First-principles data

An O atom (bonded to 3 In; to 4 In without the defect; 3.98 Å from the defect) at interstitial H (charge -1; as a hydroxyl; nearest metals In at 2.6 Å, In at 2.7 Å, In at 2.7 Å, In at 3.0 Å and In at 3.1 Å) in amorphous indium-zinc oxide (5:1 In:Zn) was studied in r2SCAN meta-GGA (remark: such values missed their lab check; a learned potential made the glass; it may ionize in a larger cell; metals trap two of the electrons, and in HSE06 such forms are almost never as stable as charge +1; includes a lasting rearrangement of the glass), where its C_Q (e²qQ/h) of ¹⁷O equals -2.81 MHz and its quadrupole asymmetry parameter η equals 0.77.
Within r2SCAN meta-GGA, an O atom (of a hydroxyl; neighbours Ga at 1.90 Å (which has 4 O), In at 2.25 Å (6 O), Zn at 2.25 Å (5 O); H at 0.970 Å; 0.97 Å from the defect) at an O vacancy holding two H (charge +2; as one H on metal and a hydroxyl; the missing O was bonded to 1 In, 2 Ga and 1 Zn; nearest metals Ga at 1.8 Å, Ga at 2.3 Å, In at 2.4 Å, Zn at 2.8 Å and Ga at 3.4 Å) in amorphous oxide with a metal composition of In:Ga:Zn = 2:3:1 (remark: such values missed their lab check; a learned potential made the glass) is found to have a C_Q (e²qQ/h) of ¹⁷O of -6.40 MHz and a quadrupole asymmetry parameter η of 0.27.
An O atom (bonded to 4 In; 3.59 Å from the defect) at interstitial H (charge -1; as a hydroxyl; nearest metals In at 2.8 Å, In at 2.8 Å, In at 3.0 Å, In at 3.0 Å and In at 3.2 Å) in amorphous indium-gallium oxide (2:1 In:Ga) was studied in LAK on r2SCAN geometries (remark: such values missed their lab check; a learned potential made the glass; metals trap two of the electrons, and in HSE06 such forms are almost never as stable as charge +1; includes a lasting rearrangement of the glass), where its C_Q (e²qQ/h) of ¹⁷O equals 2.32 MHz.
An O atom (bonded to 3 In and 1 Zn at 2.01 to 2.30 Å) in amorphous indium-zinc oxide (2:1 In:Zn) (pristine, quenched model 4) was studied in r2SCAN meta-GGA (remark: such values missed their lab check; a learned potential made the glass), where its C_Q (e²qQ/h) of ¹⁷O equals 3.07 MHz and its quadrupole asymmetry parameter η equals 0.44.
An O atom (bonded to 1 Ga and 3 Zn; 3.15 Å from the defect) at an O vacancy (charge +2; the missing O was bonded to 2 Ga and 1 Zn; nearest metals Ga at 1.9 Å, Zn at 2.3 Å, Ga at 2.6 Å, Zn at 3.2 Å and Zn at 3.2 Å) in amorphous In-Ga-Zn oxide (In:Ga:Zn = 1:2:1) was studied in HSE06 on r2SCAN geometries (remark: such values missed their lab check; a learned potential made the glass; the sign means little, as η is near 1), where its C_Q (e²qQ/h) of ¹⁷O equals -2.69 MHz.
An O atom (bonded to 2 In and 2 Ga; 2.59 Å from the defect) at interstitial H (charge -1; as H on metal; nearest metals Ga at 1.6 Å, Ga at 2.3 Å, Ga at 2.4 Å, Ga at 2.9 Å and In at 3.2 Å) in amorphous In-Ga oxide (In:Ga = 1:5) was studied in HSE06 on r2SCAN geometries (remark: such values missed their lab check; a learned potential made the glass; usually not the lowest form at this charge), where its C_Q (e²qQ/h) of ¹⁷O equals -3.30 MHz.
Within HSE06 on r2SCAN geometries, an O atom (bonded to 3 Ga; 3.46 Å from the defect) (the higher in coupling of 2 such) at interstitial H (charge +1; as a hydroxyl; nearest metals Ga at 2.4 Å, Ga at 2.4 Å, Ga at 2.5 Å, Ga at 2.5 Å and Ga at 2.6 Å) in Ga<sub>2</sub>O<sub>3</sub> (amorphous) (remark: such values missed their lab check; a learned potential made the glass) is found to have a C_Q (e²qQ/h) of ¹⁷O of 5.50 MHz.
An O atom (bonded to 2 Ga and 1 Zn; to 2 Ga and 2 Zn without the defect; 3.31 Å from the defect) at interstitial H (charge +1; as a hydroxyl; nearest metals Zn at 2.4 Å, In at 2.6 Å, Zn at 2.8 Å, Ga at 3.2 Å and Ga at 3.4 Å) in amorphous oxide with a metal composition of In:Ga:Zn = 3:2:1 was studied in HSE06 on r2SCAN geometries (remark: such values missed their lab check; a learned potential made the glass), where its C_Q (e²qQ/h) of ¹⁷O equals -4.94 MHz.
Within HSE06 on r2SCAN geometries, an O atom (bonded to 2 In, 1 Ga and 1 Zn at 1.87 to 2.18 Å) in amorphous oxide with a metal composition of In:Ga:Zn = 10:1:1 (pristine, quenched model 5) (remark: such values missed their lab check; a learned potential made the glass) is found to have a C_Q (e²qQ/h) of ¹⁷O of 3.30 MHz.
Within HSE06 on r2SCAN geometries, an O atom (bonded to 1 In and 2 Ga; 2.94 Å from the defect) at an O vacancy with two H 3.5 and 4.1 Å away (charge 0; as two H on metals; the missing O was bonded to 1 In and 2 Ga; the metals nearest to the vacant site are Ga at 2.0 Å, In at 2.0 Å, Ga at 2.3 Å, In at 3.0 Å and In at 3.5 Å) in amorphous indium-gallium oxide (1:2 In:Ga) (remark: such values missed their lab check; a learned potential made the glass) is found to have a C_Q (e²qQ/h) of ¹⁷O of 5.87 MHz.
An O atom (neighbours Zn at 1.94 Å (which has 5 O), Zn at 2.02 Å (4 O), In at 2.08 Å (5 O), Zn at 2.19 Å (4 O); 2.21 Å from the defect) at an O vacancy with one H 4.2 Å away (charge -1; as H on metal; the missing O was bonded to 1 In and 3 Zn; the metals nearest to the vacant site are Ga at 1.5 Å, In at 1.8 Å, Zn at 2.5 Å, Zn at 2.6 Å and Zn at 3.3 Å) in amorphous In-Ga-Zn oxide (In:Ga:Zn = 1:1:4) was studied in HSE06 on r2SCAN geometries (remark: such values missed their lab check; a learned potential made the glass; metals trap two of the electrons, and in HSE06 such forms are almost never as stable as charge +1), where its C_Q (e²qQ/h) of ¹⁷O equals 3.74 MHz and its quadrupole asymmetry parameter η equals 0.34.
Within LAK on r2SCAN geometries, an O atom (bonded to 1 In and 3 Zn; 2.86 Å from the defect) at an O vacancy holding two H (charge 0; as two H on metals; the missing O was bonded to 1 In, 1 Ga and 1 Zn; nearest metals Ga at 1.7 Å, Zn at 2.0 Å, In at 2.6 Å, Zn at 3.0 Å and In at 3.6 Å) in a-InGaZnO<sub>4</sub> (low density, 5.24 g/cc) (remark: such values missed their lab check; a learned potential made the glass; includes a lasting rearrangement of the glass) is found to have a C_Q (e²qQ/h) of ¹⁷O of 2.67 MHz.
Within HSE06 on r2SCAN geometries, an O atom (bonded to 3 Ga; 3.62 Å from the defect) at interstitial H (charge +1; as a hydroxyl; nearest metals Ga at 2.3 Å, Zn at 2.4 Å, Zn at 2.8 Å, Ga at 3.0 Å and Ga at 3.3 Å) in amorphous gallium-zinc oxide (5:1 Ga:Zn) (remark: such values missed their lab check; a learned potential made the glass) is found to have a C_Q (e²qQ/h) of ¹⁷O of 6.78 MHz.
Within r2SCAN meta-GGA, an O atom (bonded to 3 In and 1 Zn; 3.84 Å from the defect) at interstitial H (charge -1; as a hydroxyl; nearest metals In at 2.6 Å, In at 2.7 Å, In at 2.7 Å, In at 2.7 Å and In at 2.7 Å) in amorphous oxide with a metal composition of In:Ga:Zn = 4:1:1 (remark: such values missed their lab check; a learned potential made the glass; the structure isn't a minimum in HSE06; it may ionize in a larger cell; metals trap two of the electrons, and in HSE06 such forms are almost never as stable as charge +1) is found to have a C_Q (e²qQ/h) of ¹⁷O of -0.72 MHz and a quadrupole asymmetry parameter η of 0.73.
Within LAK on r2SCAN geometries, an O atom (bonded to 4 Zn; 3.46 Å from the defect) at an O vacancy with one H 2.4 Å away (charge -1; as H on metal; the missing O was bonded to 2 In and 2 Zn; the metals nearest to the vacant site are In at 1.8 Å, Zn at 2.2 Å, In at 2.4 Å, Zn at 2.4 Å and Zn at 3.5 Å) in amorphous indium-zinc oxide (1:2 In:Zn) (remark: such values missed their lab check; a learned potential made the glass; it may ionize in a larger cell; metals trap two of the electrons, and in HSE06 such forms are almost never as stable as charge +1) is found to have a C_Q (e²qQ/h) of ¹⁷O of 1.90 MHz.
Within r2SCAN meta-GGA, an O atom (bonded to 3 In and 1 Ga at 1.88 to 2.36 Å) (the higher in coupling of 2 such) in amorphous indium-gallium oxide (1:1 In:Ga) (pristine, quenched model 7) (remark: such values missed their lab check; a learned potential made the glass) is found to have a C_Q (e²qQ/h) of ¹⁷O of 3.91 MHz and a quadrupole asymmetry parameter η of 0.68.
An O atom (bonded to 3 Ga; 3.16 Å from the defect) at interstitial H (charge -1; as H on metal; nearest metals Ga at 1.7 Å, Zn at 1.8 Å, Ga at 2.8 Å, Ga at 3.0 Å and Ga at 3.1 Å) in amorphous oxide with a metal composition of In:Ga:Zn = 1:4:1 was studied in r2SCAN meta-GGA (remark: such values missed their lab check; a learned potential made the glass; usually not the lowest form at this charge), where its C_Q (e²qQ/h) of ¹⁷O equals 5.64 MHz and its quadrupole asymmetry parameter η equals 0.14.
An O atom (bonded to 2 In and 2 Zn; 3.87 Å from the defect) at interstitial H (charge +1; as a hydroxyl; nearest metals Ga at 2.4 Å, Zn at 2.5 Å, Ga at 2.7 Å, Zn at 2.8 Å and In at 2.9 Å) in amorphous oxide with a metal composition of In:Ga:Zn = 1:1:2 was studied in HSE06 on r2SCAN geometries (remark: such values missed their lab check; a learned potential made the glass), where its C_Q (e²qQ/h) of ¹⁷O equals 1.84 MHz.
An O atom (bonded to 2 Ga and 1 Zn; 2.69 Å from the defect) at interstitial H (charge -1; as H on metal; nearest metals Ga at 1.6 Å, Zn at 1.8 Å, Ga at 3.0 Å, Ga at 3.1 Å and Ga at 3.2 Å) in amorphous gallium-zinc oxide (2:1 Ga:Zn) was studied in r2SCAN meta-GGA (remark: such values missed their lab check; a learned potential made the glass; usually not the lowest form at this charge; includes a lasting rearrangement of the glass), where its C_Q (e²qQ/h) of ¹⁷O equals 4.98 MHz and its quadrupole asymmetry parameter η equals 0.32.
An O atom (bonded to 4 Zn; 2.93 Å from the defect) at an O vacancy (charge +2; the missing O was bonded to 4 Zn; nearest metals Zn at 2.1 Å, Zn at 2.6 Å, Zn at 2.7 Å, Zn at 2.8 Å and Zn at 3.4 Å) in amorphous gallium-zinc oxide (1:5 Ga:Zn) was studied in HSE06 on r2SCAN geometries (remark: such values missed their lab check; a learned potential made the glass), where its C_Q (e²qQ/h) of ¹⁷O equals -2.42 MHz.
An O atom (bonded to 2 Ga and 1 Zn; 3.01 Å from the defect) at an O vacancy (charge +2; the missing O was bonded to 2 Ga and 1 Zn; nearest metals Ga at 1.9 Å, Zn at 2.6 Å, Ga at 2.6 Å, Ga at 3.3 Å and Zn at 3.4 Å) in amorphous oxide with a metal composition of In:Ga:Zn = 1:3:2 was studied in HSE06 on r2SCAN geometries (remark: such values missed their lab check; a learned potential made the glass), where its C_Q (e²qQ/h) of ¹⁷O equals 4.09 MHz.
An O atom (bonded to 2 In and 1 Ga; to 3 In and 1 Ga without the defect; 2.32 Å from the defect) at an O vacancy (charge +2; the missing O was bonded to 2 In and 1 Ga; nearest metals Ga at 2.1 Å, In at 2.2 Å, In at 2.3 Å, In at 3.1 Å and Zn at 3.4 Å) in amorphous oxide with a metal composition of In:Ga:Zn = 3:1:1 was studied in LAK on r2SCAN geometries (remark: such values missed their lab check; a learned potential made the glass), where its C_Q (e²qQ/h) of ¹⁷O equals 4.60 MHz.
An O atom (bonded to 3 In at 2.01 to 2.20 Å) in amorphous indium-gallium oxide (3:1 In:Ga) (pristine, quenched model 5) was studied in HSE06 on r2SCAN geometries (remark: such values missed their lab check; a learned potential made the glass), where its C_Q (e²qQ/h) of ¹⁷O equals 5.01 MHz.
Within HSE06 on r2SCAN geometries, an O atom (bonded to 1 Ga and 3 Zn at 1.84 to 2.20 Å) in amorphous gallium-zinc oxide (1:1 Ga:Zn) (pristine, quenched model 8) (remark: such values missed their lab check; a learned potential made the glass; the sign means little, as η is near 1) is found to have a C_Q (e²qQ/h) of ¹⁷O of -3.52 MHz.